First-principles data

We ran HSE06 hybrid DFT on tetragonal Ba5SrLa2In8 in I4/mmm and found that its heat of formation is -0.5 eV/atom.
When a (100)-oriented surface of tetragonal Mg3SnSe4 in I-42m (15.4 Å thick) is calculated with HSEsol, the electron affinity χ is 5.4 eV.
We ran PET-OMat-S (machine-learned potential) on monoclinic Hf2CuGe in P2_1/m and found that its volume is 18 Å³/atom.
When Br substituting for Se in Sc2SeS in P63/mmc (1 in 8) is calculated with r2SCAN meta-GGA, the lattice constant a is 3.729 angstrom, the unit cell dimension c is 12.63 angstrom, the average nearest-neighbor distance at the 6-coordinate dopant site is 2.910 angstrom and the lattice volume change on a per-atom basis is 0.554 %.
We ran r2SCAN meta-GGA on the (100) surface of Co2Cu5 in C2/m (12.3 Å film) and found that its net spin moment is 0.5 μB per atom.
We ran MS-B86bl on a (100)-oriented surface of tetragonal Ir2Pt in I4/mmm (9.6 Å thick) and found that its electronic DOS in a window of about ±0.2 eV centered on the Fermi energy is 1.387 states/eV per atom.
When tetragonal CaAgNi4 in I-4m2 is calculated with SevenNet-0 (machine-learned potential), the bulk modulus B_0 is 116 GPa.
We ran HSE06 hybrid DFT on orthorhombic Ti2BN in Cmcm and found that its theoretical VBM–CBM gap is 0.0 eV.
When a neutral Mg vacancy in MgCrGaS4 in Imma (28-atom cell) is calculated with HSE06 hybrid DFT, the theoretical maximum bandgap in the neighbourhood of the Fermi energy is 0.787 eV, the theoretical E_LUMO − E_HOMO is 0.000 eV, the total spin moment m_s of the cell is 10 μ_B and the maximum atom-resolved spin moment is 3.056 μ_B.
We ran HSE06 hybrid DFT on a (11-20)-oriented surface of hexagonal RaO in P6_3/mmc (7.8 Å thick) and found that its specific surface energy is 0.3 J/m2.
We ran MS0 on the (010) surface of CsAsH in C2/m (14.1 Å film) and found that its electron affinity χ is 2.0 eV.
We ran HSE06 hybrid DFT on an As-on-O substitution (next to 2 Ti) in orthorhombic BaTiO3 (sublattice concentration 1/24) and found that its average nearest-neighbor distance at the 2-coordinate dopant site is 2.393 angstrom and its lattice volume change on a per-atom basis is 6.715 %.